DFT results

When SrCs2Cl4 (space group I4/mmm, #139) is calculated with PET-OMat-S (machine-learned potential), the volume is 40.8 Å³/atom.
We ran LDA on Pt5MgAs (space group P4/mmm, #123) (remark: doubtful: it includes the strain energy of another functional's geometry) and found that its formation energy is -0.46 eV/atom.
We ran BEEF-vdW on Mg6La4LiAg (space group Fmm2) and found that its formation energy is -0.11 eV/atom.
When CuAgPtHf (space group I-4m2, #119) is calculated with PBEsol, the resistivity at 300 K is 30.1 μΩ cm.